DFT results

Within r2SCAN+D4, monoclinic TiSiAs4O14 in C2 is found to have a cell volume per atom of 11.6 Å3/atom.